{"formula": "VCoB8", "sg": "P2_12_12, orthorhombic", "xc": "DFT (PBE)", "crystallographic density Dx [g/cm³]": 4.36, "decomposition energy ΔEd (compound minus competing phases) [meV per atom]": 109, "cohesive energy of the solid [eV atom⁻¹]": 6.24, "total DOS at the Fermi energy [per eV per atom]": 0.25}
{"formula": "HfCoGa5", "sg": "P4/mmm", "xc": "DFT (r2SCAN)", "crystallographic density Dx [g/cm³]": 8.88, "decomposition energy ΔEd (compound minus competing phases) [meV per atom]": -20, "cohesive energy of the solid [eV atom⁻¹]": 3.96, "total DOS at the Fermi energy [per eV per atom]": 0.32}
{"formula": "Ta3VOs2B3", "sg": "Pmma, orthorhombic", "xc": "DFT (PBE)", "crystallographic density Dx [g/cm³]": 15.17, "cohesive energy of the solid [eV atom⁻¹]": 7.88, "total DOS at the Fermi energy [per eV per atom]": 0.35}
{"formula": "NaMn2TlAs2", "sg": "P4/nmm, tetragonal", "xc": "DFT (r2SCAN)", "crystallographic density Dx [g/cm³]": 5.99, "decomposition energy ΔEd (compound minus competing phases) [meV per atom]": -5, "cohesive energy of the solid [eV atom⁻¹]": 3.06}
{"formula": "CuZn2AlTe4", "sg": "I-4, tetragonal", "xc": "DFT (r2SCAN)", "crystallographic density Dx [g/cm³]": 5.43, "decomposition energy ΔEd (compound minus competing phases) [meV per atom]": 1, "cohesive energy of the solid [eV atom⁻¹]": 2.93}
{"formula": "CsInCl2", "sg": "R-3m, rhombohedral", "xc": "r2SCAN+rVV10", "crystallographic density Dx [g/cm³]": 3.65, "cohesive energy of the solid [eV atom⁻¹]": 3.11}
{"formula": "P2O2F4", "sg": "P-1", "xc": "r2SCAN+D4", "crystallographic density Dx [g/cm³]": 2.43, "decomposition energy ΔEd (compound minus competing phases) [meV per atom]": 42}
{"formula": "MgPd2", "sg": "Pnma, orthorhombic", "xc": "DFT (r2SCAN)", "crystallographic density Dx [g/cm³]": 8.58, "decomposition energy ΔEd (compound minus competing phases) [meV per atom]": -12, "cohesive energy of the solid [eV atom⁻¹]": 3.89, "total DOS at the Fermi energy [per eV per atom]": 0.20}
{"formula": "Ba2UTiO6", "sg": "I4/mmm, tetragonal", "xc": "r2SCAN+U", "crystallographic density Dx [g/cm³]": 7.27, "decomposition energy ΔEd (compound minus competing phases) [meV per atom]": -28}
{"formula": "NiTiF6", "sg": "R-3, rhombohedral", "xc": "DFT (r2SCAN)", "crystallographic density Dx [g/cm³]": 3.65, "decomposition energy ΔEd (compound minus competing phases) [meV per atom]": -45, "cohesive energy of the solid [eV atom⁻¹]": 4.98}
{"formula": "D0a TaNi3", "xc": "DFT (PBE)", "crystallographic density Dx [g/cm³]": 11.98, "decomposition energy ΔEd (compound minus competing phases) [meV per atom]": -106, "cohesive energy of the solid [eV atom⁻¹]": 5.97, "total DOS at the Fermi energy [per eV per atom]": 0.64}
{"formula": "CePt2Be4", "sg": "P4_2/mnm, tetragonal", "xc": "DFT (PBE)", "crystallographic density Dx [g/cm³]": 9.74, "decomposition energy ΔEd (compound minus competing phases) [meV per atom]": 108, "cohesive energy of the solid [eV atom⁻¹]": 4.89, "total DOS at the Fermi energy [per eV per atom]": 0.71}
{"formula": "CsNiO2", "sg": "C2/m, monoclinic", "xc": "r2SCAN+U", "crystallographic density Dx [g/cm³]": 4.23}
{"formula": "MgZnTi2O6", "sg": "R-3, rhombohedral", "xc": "DFT (r2SCAN)", "crystallographic density Dx [g/cm³]": 4.55, "decomposition energy ΔEd (compound minus competing phases) [meV per atom]": 5, "cohesive energy of the solid [eV atom⁻¹]": 5.91}
{"formula": "OsO2", "sg": "P4_2/mnm, tetragonal", "xc": "DFT (PBE)", "crystallographic density Dx [g/cm³]": 11.32, "decomposition energy ΔEd (compound minus competing phases) [meV per atom]": 2, "cohesive energy of the solid [eV atom⁻¹]": 5.78, "total DOS at the Fermi energy [per eV per atom]": 0.47, "expt.": "density 11.37 g/cm³ (294.55 K, brown form), cohesive energy 5.47 eV per atom (heats of formation)"}
{"formula": "K2NiCl6", "sg": "P-3m1, trigonal", "xc": "r2SCAN+rVV10", "crystallographic density Dx [g/cm³]": 2.67, "decomposition energy ΔEd (compound minus competing phases) [meV per atom]": 54, "cohesive energy of the solid [eV atom⁻¹]": 3.05}
{"formula": "GdNi3B2", "sg": "P6/mmm, hexagonal", "xc": "DFT (r2SCAN)", "crystallographic density Dx [g/cm³]": 8.82, "decomposition energy ΔEd (compound minus competing phases) [meV per atom]": 80, "cohesive energy of the solid [eV atom⁻¹]": 5.48, "total DOS at the Fermi energy [per eV per atom]": 0.56}
{"formula": "TlAuTe", "sg": "Cmcm, orthorhombic", "xc": "r2SCAN+rVV10", "crystallographic density Dx [g/cm³]": 9.04, "cohesive energy of the solid [eV atom⁻¹]": 3.05}
{"formula": "LiVF3", "sg": "Cmc2_1, orthorhombic", "xc": "r2SCAN+U", "crystallographic density Dx [g/cm³]": 3.40, "decomposition energy ΔEd (compound minus competing phases) [meV per atom]": 26}
{"formula": "2H-BaMnO3", "sg": "P6_3/mmc, hexagonal", "xc": "DFT (PBE)", "crystallographic density Dx [g/cm³]": 5.78, "decomposition energy ΔEd (compound minus competing phases) [meV per atom]": -36, "cohesive energy of the solid [eV atom⁻¹]": 5.34, "expt.": "BaMnO3 (β, hexagonal, P63/mmc): density 6.07 g/cm³ (pycnometry)"}
{"formula": "Li2Y3CuGe3", "sg": "Amm2, orthorhombic", "xc": "DFT (r2SCAN)", "crystallographic density Dx [g/cm³]": 5.25, "cohesive energy of the solid [eV atom⁻¹]": 4.24, "total DOS at the Fermi energy [per eV per atom]": 0.055}
{"formula": "Na2Cu2RuO6", "sg": "C2/m", "xc": "DFT (r2SCAN)", "crystallographic density Dx [g/cm³]": 4.92, "decomposition energy ΔEd (compound minus competing phases) [meV per atom]": 58, "cohesive energy of the solid [eV atom⁻¹]": 4.18, "total DOS at the Fermi energy [per eV per atom]": 0.11}
{"formula": "KFeNiP2", "sg": "P4/nmm", "xc": "DFT (r2SCAN)", "crystallographic density Dx [g/cm³]": 3.76, "decomposition energy ΔEd (compound minus competing phases) [meV per atom]": 16, "cohesive energy of the solid [eV atom⁻¹]": 3.91, "total DOS at the Fermi energy [per eV per atom]": 0.45}
{"formula": "K2PbO2", "sg": "Cm, monoclinic", "xc": "DFT (r2SCAN)", "crystallographic density Dx [g/cm³]": 4.66, "decomposition energy ΔEd (compound minus competing phases) [meV per atom]": 57, "cohesive energy of the solid [eV atom⁻¹]": 3.39}
{"formula": "CsPb2I4Cl", "sg": "I4/mcm", "xc": "r2SCAN+rVV10", "crystallographic density Dx [g/cm³]": 5.95, "decomposition energy ΔEd (compound minus competing phases) [meV per atom]": 17, "cohesive energy of the solid [eV atom⁻¹]": 2.91}
{"formula": "Mn3GeO6", "sg": "R3, rhombohedral", "xc": "DFT (PBE)", "crystallographic density Dx [g/cm³]": 5.30, "decomposition energy ΔEd (compound minus competing phases) [meV per atom]": 32, "cohesive energy of the solid [eV atom⁻¹]": 4.99}
{"formula": "KGaO2", "sg": "Pna2_1, orthorhombic", "xc": "DFT (PBE)", "crystallographic density Dx [g/cm³]": 3.65, "decomposition energy ΔEd (compound minus competing phases) [meV per atom]": 6, "cohesive energy of the solid [eV atom⁻¹]": 4.26, "expt.": "KGaO2 (Pbca): density 3.78 g/cm³"}
{"formula": "TlBa2TeO6", "sg": "R-3", "xc": "DFT (r2SCAN)", "crystallographic density Dx [g/cm³]": 7.41, "decomposition energy ΔEd (compound minus competing phases) [meV per atom]": 7, "cohesive energy of the solid [eV atom⁻¹]": 4.53, "total DOS at the Fermi energy [per eV per atom]": 0.12}
{"formula": "BaTh2O2N2", "sg": "R-3m", "xc": "r2SCAN+rVV10", "crystallographic density Dx [g/cm³]": 9.02, "decomposition energy ΔEd (compound minus competing phases) [meV per atom]": 28, "cohesive energy of the solid [eV atom⁻¹]": 6.96}
{"formula": "NiMn2VO6", "sg": "R-3, rhombohedral", "xc": "r2SCAN+rVV10", "crystallographic density Dx [g/cm³]": 5.43, "decomposition energy ΔEd (compound minus competing phases) [meV per atom]": 24, "cohesive energy of the solid [eV atom⁻¹]": 5.50, "total DOS at the Fermi energy [per eV per atom]": 0.09}
{"formula": "LiLa4CuO8", "sg": "Cmmm, orthorhombic", "xc": "DFT (PBE)", "crystallographic density Dx [g/cm³]": 6.73, "decomposition energy ΔEd (compound minus competing phases) [meV per atom]": 22, "cohesive energy of the solid [eV atom⁻¹]": 6.10}
{"formula": "MgHgCoWO6", "sg": "P1, triclinic", "xc": "r2SCAN+U", "crystallographic density Dx [g/cm³]": 6.99, "decomposition energy ΔEd (compound minus competing phases) [meV per atom]": 147}